When V₃Cu in Cmmm is calculated with r²SCAN, the lowest q = 0 optical phonon frequency ν_opt (minus sign if imaginary) is 97.08 cm-1.

When HfMnAu₄ in C2/m is calculated with r²SCAN, the lowest q = 0 optical phonon frequency ν_opt (minus sign if imaginary) is 65.48 cm-1.

When LaInO₃ in P6₃/mmc is calculated with HSE06, the lowest q = 0 optical phonon frequency ν_opt (minus sign if imaginary) is 71.80 cm-1.

When BaSrMg in F-43m is calculated with PET-MAD-S 1.6 (machine-learned potential), the lowest q = 0 optical phonon frequency ν_opt (minus sign if imaginary) is 85.87 cm-1.

When VRuCuAu in Pmmm is calculated with r²SCAN (remark: doubtful), the lowest q = 0 optical phonon frequency ν_opt (minus sign if imaginary) is 108.2 cm-1.

When Ta2W in C2/m is calculated with r²SCAN, the lowest q = 0 optical phonon frequency ν_opt (minus sign if imaginary) is 117.3 cm-1.

When CuSnBi in F-43m is calculated with PBEsol, the lowest q = 0 optical phonon frequency ν_opt (minus sign if imaginary) is 87.36 cm-1.

We ran PBEsol on SrCoO₆Br in P312 (uniaxial [0001] strain of +1%, laterally clamped) and found that its lowest q = 0 optical phonon frequency ν_opt (minus sign if imaginary) is 119.7 cm-1.

We ran GFN1-xTB (tight binding) on Ag4I3Br in I-42m and found that its lowest q = 0 optical phonon frequency ν_opt (minus sign if imaginary) is 42.35 cm-1.

We ran PBEsol on SrPtP in P-6m2 and found that its lowest q = 0 optical phonon frequency ν_opt (minus sign if imaginary) is 106.6 cm-1.

When Cs₂NaAlBr₆ in Fm-3m is calculated with r2SCAN+D3(BJ)-ATM, the lowest q = 0 optical phonon frequency ν_opt (minus sign if imaginary) is 30.58 cm-1, the average ε_∞ is 3.083, the static refractive index n(0) averaged over directions is 1.756 and the birefringence n_∥ − n_⊥ relative to the optic axis is 0.000.

We ran PBEsol on Ba₂AlTaO₆ in Fm-3m (pressurized to 4 GPa) and found that its lowest q = 0 optical phonon frequency ν_opt (minus sign if imaginary) is 140.2 cm-1, its average ε_∞ is 4.729, its static refractive index n(0) averaged over directions is 2.175 and its birefringence n_∥ − n_⊥ relative to the optic axis is 0.000.

When Ir₄Ni₂AlIn₅ in I4/mmm is calculated with MACE-MPA-0 (machine-learned potential), the lowest q = 0 optical phonon frequency ν_opt (minus sign if imaginary) is 60.54 cm-1.

We ran PET-MAD-S 1.6+D3(BJ) (machine-learned potential) on LaFClI in R3m (ε_biax = +0.75% in the (0001) plane) and found that its lowest q = 0 optical phonon frequency ν_opt (minus sign if imaginary) is 76.35 cm-1.

We ran SevenNet-l3i5+D3(BJ) (machine-learned potential) on Hf₂TiS₄Se₂ in P3m1 and found that its lowest q = 0 optical phonon frequency ν_opt (minus sign if imaginary) is 23.36 cm-1.

When Ga3AlN4 in R3m is calculated with HSEsol+SOC, the lowest q = 0 optical phonon frequency ν_opt (minus sign if imaginary) is 108.9 cm-1.